Simulation summary

When neutral V<sub>N</sub> (next to 1 Ga and 3 In) in ordered Ga<sub>0.5</sub>In<sub>0.5</sub>N (P3m1) (36 atoms per supercell) is calculated with DFT (r2SCAN), the mean outward displacement of first-shell atoms from the defect site is -0.081 Å and the displacement d<sub>max</sub> of the most displaced host atom is 0.164 Å.

When neutral V<sub>Al</sub> in 211 MAX phase Nb<sub>2</sub>AlC (32 atoms per supercell) is calculated with DFT (PBE), the mean outward displacement of first-shell atoms from the defect site is -0.012 Å and the displacement d<sub>max</sub> of the most displaced host atom is 0.074 Å.

When neutral V<sub>Nb</sub> (site 1 of 2) in TiTa<sub>3</sub>Nb<sub>2</sub>N<sub>6</sub> (Pm) (24 atoms per supercell) is calculated with DFT (PBEsol), the mean outward displacement of first-shell atoms from the defect site is 0.066 Å and the displacement d<sub>max</sub> of the most displaced host atom is 0.070 Å.

When neutral V<sub>N</sub> (site 1 of 4) in NbMoN<sub>2</sub> (P3m1) (32 atoms per supercell) is calculated with DFT (PBE), the mean outward displacement of first-shell atoms from the defect site is 0.001 Å and the displacement d<sub>max</sub> of the most displaced host atom is 0.068 Å.

When neutral Al<sub>As</sub> (site 1 of 4) in GaAlAsSb (Pm) (32 atoms per supercell) is calculated with DFT (PBEsol), the mean outward displacement of first-shell atoms from the defect site is 0.033 Å and the displacement d<sub>max</sub> of the most displaced host atom is 0.088 Å.

We ran PBE+D3(BJ) on a neutral Se vacancy in trigonal Se (P3221) (27-atom cell) and found that its mean outward displacement of first-shell atoms from the defect site is -0.233 Å and its displacement d<sub>max</sub> of the most displaced host atom is 0.256 Å.

When a neutral Hf vacancy (site 2 of 2) in Hf3ZrO8 (Amm2) (24-atom cell) is calculated with DFT (PBE), the mean outward displacement of first-shell atoms from the defect site is 0.122 Å and the displacement d<sub>max</sub> of the most displaced host atom is 0.195 Å.

When neutral V<sub>Ge</sub> (site 2 of 2) in ordered Ge<sub>0.75</sub>Si<sub>0.25</sub>O<sub>2</sub> (C2/m) (36 atoms per supercell) is calculated with DFT (PBEsol), the mean outward displacement of first-shell atoms from the defect site is 0.095 Å and the displacement d<sub>max</sub> of the most displaced host atom is 0.152 Å.

We ran DFT (PBEsol) on neutral V<sub>Cu</sub> in LaCu<sub>2</sub> (P6/mmm) (36 atoms per supercell) and found that its mean outward displacement of first-shell atoms from the defect site is 0.010 Å and its displacement d<sub>max</sub> of the most displaced host atom is 0.055 Å.

When neutral Pt<sub>In</sub> in LiPtIn<sub>2</sub> (Fm-3m) (32 atoms per supercell) is calculated with DFT (PBE), the mean outward displacement of first-shell atoms from the defect site is -0.043 Å and the displacement d<sub>max</sub> of the most displaced host atom is 0.171 Å.

We ran DFT (PBE) on neutral Si<sub>Cu</sub> in stannite Cu<sub>2</sub>HgSiTe<sub>4</sub> (I-42m) (32 atoms per supercell) and found that its mean outward displacement of first-shell atoms from the defect site is 0.176 Å and its displacement d<sub>max</sub> of the most displaced host atom is 0.625 Å.

We ran DFT (PBE) on neutral V<sub>In</sub> in InSb (32 atoms per supercell) and found that its mean outward displacement of first-shell atoms from the defect site is -0.461 Å and its displacement d<sub>max</sub> of the most displaced host atom is 0.461 Å.

When neutral V<sub>Fe</sub> in MnFeNi (P3m1) (27 atoms per supercell) is calculated with DFT (PBEsol), the mean outward displacement of first-shell atoms from the defect site is -0.007 Å and the displacement d<sub>max</sub> of the most displaced host atom is 0.046 Å.

We ran DFT (PBEsol) on a neutral Ga-on-B antisite in GaB2Al3N6 (P31m) (36-atom cell) and found that its mean outward displacement of first-shell atoms from the defect site is 0.258 Å and its displacement d<sub>max</sub> of the most displaced host atom is 0.264 Å.

When neutral V<sub>Mn</sub> in MnBi<sub>2</sub>Te<sub>4</sub> (R-3m) (28 atoms per supercell) is calculated with PBE+D3(BJ), the mean outward displacement of first-shell atoms from the defect site is 0.001 Å and the displacement d<sub>max</sub> of the most displaced host atom is 0.257 Å.

When neutral V<sub>Se</sub> in CdHgSSe (R3m) (28 atoms per supercell) is calculated with DFT (LDA), the mean outward displacement of first-shell atoms from the defect site is -0.392 Å and the displacement d<sub>max</sub> of the most displaced host atom is 0.735 Å.

We ran DFT (PBEsol) on a neutral Zr vacancy (next to 6 N) in Zr3CN2 (P-3m1) (24-atom cell) and found that its mean outward displacement of first-shell atoms from the defect site is 0.111 Å and its displacement d<sub>max</sub> of the most displaced host atom is 0.111 Å.

We ran DFT (r2SCAN) on neutral V<sub>Pb</sub> (site 2 of 2) in Pb<sub>3</sub>Sn<sub>2</sub>S<sub>5</sub> (C2/m) (30 atoms per supercell) and found that its mean outward displacement of first-shell atoms from the defect site is 0.143 Å and its displacement d<sub>max</sub> of the most displaced host atom is 0.183 Å.

When neutral V<sub>Re</sub> in Re<sub>2</sub>Al (I4/mmm) (27 atoms per supercell) is calculated with DFT (PBEsol), the mean outward displacement of first-shell atoms from the defect site is -0.028 Å and the displacement d<sub>max</sub> of the most displaced host atom is 0.087 Å.

We ran DFT (PBE) on neutral V<sub>Co</sub> in CaCo<sub>2</sub>As<sub>2</sub> (I4/mmm) (25 atoms per supercell) and found that its mean outward displacement of first-shell atoms from the defect site is -0.136 Å and its displacement d<sub>max</sub> of the most displaced host atom is 0.138 Å.

We ran DFT (PBE) on neutral V<sub>Mg</sub> in ordered Mg<sub>0.25</sub>Zn<sub>0.75</sub>Te (P-43m) (32 atoms per supercell) and found that its mean outward displacement of first-shell atoms from the defect site is -0.244 Å and its displacement d<sub>max</sub> of the most displaced host atom is 0.244 Å.

We ran DFT (PBEsol) on neutral Sb<sub>As</sub> (site 2 of 2) in Ga<sub>4</sub>PAs<sub>2</sub>Sb (Pmm2) (32 atoms per supercell) and found that its mean outward displacement of first-shell atoms from the defect site is 0.127 Å and its displacement d<sub>max</sub> of the most displaced host atom is 0.160 Å.

When neutral I<sub>Pt</sub> in vacancy-ordered double perovskite Rb<sub>2</sub>PtI<sub>6</sub> (36 atoms per supercell) is calculated with DFT (PBEsol), the mean outward displacement of first-shell atoms from the defect site is 0.313 Å and the displacement d<sub>max</sub> of the most displaced host atom is 0.313 Å.

When a neutral Sb vacancy (site 6 of 6) in Sb6SeTe8 (P1) (30-atom cell) is calculated with DFT (PBE), the mean outward displacement of first-shell atoms from the defect site is 0.018 Å and the displacement d<sub>max</sub> of the most displaced host atom is 0.194 Å.

We ran PBE+D3(BJ) on neutral V<sub>Te</sub> in WMoS<sub>3</sub>Te (P3m1) (24 atoms per supercell) and found that its mean outward displacement of first-shell atoms from the defect site is -0.066 Å and its displacement d<sub>max</sub> of the most displaced host atom is 0.089 Å.

When neutral V<sub>Ga</sub> (next to 4 Sb) in Ga<sub>2</sub>AlAsSb<sub>2</sub> (Imm2) (30 atoms per supercell) is calculated with DFT (PBE), the mean outward displacement of first-shell atoms from the defect site is -0.377 Å and the displacement d<sub>max</sub> of the most displaced host atom is 0.392 Å.

When a neutral Ge vacancy (site 1 of 2) in SnGe2Te3 (Cm) (24-atom cell) is calculated with DFT (PBE), the mean outward displacement of first-shell atoms from the defect site is 0.070 Å and the displacement d<sub>max</sub> of the most displaced host atom is 0.353 Å.

When neutral Ga<sub>Sc</sub> in ScInGa<sub>2</sub>O<sub>6</sub> (R3) (40 atoms per supercell) is calculated with DFT (PBEsol), the mean outward displacement of first-shell atoms from the defect site is -0.070 Å and the displacement d<sub>max</sub> of the most displaced host atom is 0.099 Å.

When neutral Al<sub>P</sub> (next to 1 Al and 3 Ga) in Ga<sub>5</sub>AlP<sub>2</sub>As<sub>4</sub> (Pm) (24 atoms per supercell) is calculated with DFT (PBEsol), the mean outward displacement of first-shell atoms from the defect site is 0.106 Å and the displacement d<sub>max</sub> of the most displaced host atom is 0.127 Å.

We ran DFT (PBE) on neutral Sb<sub>Al</sub> (next to 3 As and 1 Sb) in ordered AlAs<sub>0.5</sub>Sb<sub>0.5</sub> (R3m) (28 atoms per supercell) and found that its mean outward displacement of first-shell atoms from the defect site is 0.261 Å and its displacement d<sub>max</sub> of the most displaced host atom is 0.332 Å.

We ran DFT (PBEsol) on neutral V<sub>Ge</sub> (site 3 of 3) in SiGe<sub>3</sub>N<sub>4</sub>O<sub>2</sub> (P1) (30 atoms per supercell) and found that its mean outward displacement of first-shell atoms from the defect site is -0.014 Å and its displacement d<sub>max</sub> of the most displaced host atom is 0.346 Å.

When neutral V<sub>S</sub> (site 2 of 2) in In<sub>2</sub>GaAlS<sub>6</sub> (R3) (30 atoms per supercell) is calculated with DFT (PBEsol), the mean outward displacement of first-shell atoms from the defect site is -0.075 Å and the displacement d<sub>max</sub> of the most displaced host atom is 1.256 Å.